Computed values

tetragonal Cu<sub>4</sub>Pt<sub>5</sub>Co (P4/mmm) by PBEsol => mean density of states in a window of roughly ±0.2 eV centred on E<sub>F</sub> 0.890 states/eV per atom, spin polarisation near the Fermi level -19.30 %, Hill-averaged shear modulus G<sub>H</sub> 82.91 GPa, Young's modulus (Voigt–Reuss–Hill average) 222.2 GPa, elastic stiffness c11 380.1 GPa, elastic stiffness c12 140.1 GPa
Zr2CuAsP (P3m1) by PBEsol => mean density of states in a window of roughly ±0.2 eV centred on E<sub>F</sub> 0.520 states/eV per atom
orthorhombic PdY (Cmcm), constrained to the YCu lattice by BEEF-vdW => mean density of states in a window of roughly ±0.2 eV centred on E<sub>F</sub> 0.687 states/eV per atom, average v<sub>F</sub> 4.713 10⁵ m/s
cubic ordered V<sub>3</sub>Ge<sub>0.5</sub>Sn<sub>0.5</sub> (Pm-3), at 6 GPa by AM05 => mean density of states in a window of roughly ±0.2 eV centred on E<sub>F</sub> 1.489 states/eV per atom
Ca2CdH6 (I4/mmm) by WC => mean density of states in a window of roughly ±0.2 eV centred on E<sub>F</sub> 0.022 states/eV per atom
ReV2S2Se4 (P3m1) by TASK => mean density of states in a window of roughly ±0.2 eV centred on E<sub>F</sub> 0.268 states/eV per atom, spin polarisation near the Fermi level 65.41 %, highest spin magnetic moment among all atomic sites 1.391 μB
ZnIr2Ge (Fm-3m) by vdW-DF2 => mean density of states in a window of roughly ±0.2 eV centred on E<sub>F</sub> 0.337 states/eV per atom, average v<sub>F</sub> 3.547 10⁵ m/s, Hill-averaged shear modulus G<sub>H</sub> 26.96 GPa, Young's modulus (Voigt–Reuss–Hill average) 76.33 GPa, elastic stiffness c11 182.9 GPa, elastic stiffness c12 134.4 GPa
trigonal Al<sub>3</sub>Au<sub>2</sub> (P-3m1) by rMS-RPBEl => mean density of states in a window of roughly ±0.2 eV centred on E<sub>F</sub> 0.279 states/eV per atom
TaCo (Pnma) by r²SCAN => mean density of states in a window of roughly ±0.2 eV centred on E<sub>F</sub> 0.565 states/eV per atom, Hill-averaged shear modulus G<sub>H</sub> 86.04 GPa, Young's modulus (Voigt–Reuss–Hill average) 231.0 GPa, Poisson's ratio (Voigt–Reuss–Hill average) 0.342, polycrystalline P-wave velocity 5.036 km s⁻¹, isotropic aggregate V<sub>S</sub> 2.466 km s⁻¹
Ta2Ag3 (I4/mmm), on the lattice of Ta2Cu3 by LDA => mean density of states in a window of roughly ±0.2 eV centred on E<sub>F</sub> 0.642 states/eV per atom
monoclinic PtTi<sub>3</sub>Si<sub>4</sub> (Pm), -0.75% axial strain in the [001] direction by r²SCAN => mean density of states in a window of roughly ±0.2 eV centred on E<sub>F</sub> 0.564 states/eV per atom, strain energy 0.285 meV atom⁻¹, longitudinal stress in uniaxial tension (+) or compression (−) -0.643 GPa
orthorhombic AuAgMg<sub>2</sub>O<sub>4</sub> (Cmmm) by AM05 => mean density of states in a window of roughly ±0.2 eV centred on E<sub>F</sub> 0.381 states/eV per atom
rocksalt niobium monocarbide, +3.38% shear, axes [110] and [001] by PBEsol (remark: doubtful: the differences between the cells may be largely numerical noise or rounding) => mean density of states in a window of roughly ±0.2 eV centred on E<sub>F</sub> 0.360 states/eV per atom, average v<sub>F</sub> 8.081 10⁵ m/s
tetragonal Rh<sub>3</sub>Cr<sub>2</sub> (I4/mmm), +4.5% shear, axes [110] and [001] by TPSS => mean density of states in a window of roughly ±0.2 eV centred on E<sub>F</sub> 0.987 states/eV per atom
orthorhombic Ni<sub>2</sub>PdRuB<sub>2</sub> (Fmm2) by SCAN (remark: doubtful: the average over energy may be far from the value at the Fermi level itself, and can even change the other way) => mean density of states in a window of roughly ±0.2 eV centred on E<sub>F</sub> 0.482 states/eV per atom
RuCrTi2N4 (P-6m2) by r²SCAN => mean density of states in a window of roughly ±0.2 eV centred on E<sub>F</sub> 0.599 states/eV per atom